Simulation summary

With transition-state theory on HSE06-D3(BJ)//r2SCAN+rVV10, we obtain for the reaction SiH2Cl2(g) → SiH2Cl* + Cl* (dissociative adsorption) at two neighbouring atoms of a step's edge (bare Si and bare Si) on Si(001)-(2×1) with SB steps lacking rebonded edge atoms and H passivation away from the reaction site (4.73 nm² surface cell) (remark: r2SCAN+rVV10 missed its lab check on barriers; a spin crossing wasn't calculated) a log10 of the rate constant of crossing the barrier in s⁻¹ (from the adsorbed state, 800 °C) of 11.0 and a log10 of the rate constant of crossing the barrier in s⁻¹ (from the adsorbed state, 1000 °C) of 11.2.
Calculations on the reaction O-Zr(C5H5)(NMe2)2* + O3 → O-Zr(C5H5)(NMe2)(NMeCH2-OOOH)* (oxidant's insertion; following O-H* + ZrCp(NMe2)3 → O-Zr(C5H5)(NMe2)2* + HNMe2; the grafted Zr is bonded to one O of the surface) on α-cristobalite SiO2(101) with 4.9 single Si-OH groups per nm² (1.63 nm² surface cell) with transition-state theory on HSE06-D3(BJ)//r2SCAN+rVV10 (remark: not checked against measurements; a lower path may exist; an electron probably moves on adsorption; one determinant describes ozone poorly; the surface has already gained unpaired spins) yield a log10 of the rate constant of crossing the barrier in s⁻¹ (from the adsorbed state, 100 °C) of 4.1, a log10 of the rate constant of crossing the barrier in s⁻¹ (from the adsorbed state, 200 °C) of 5.8, a log10 of the rate constant of crossing the barrier in s⁻¹ (from the adsorbed state, 300 °C) of 6.9 and a log10 of the rate constant of crossing the barrier in s⁻¹ (from the adsorbed state, 400 °C) of 7.6.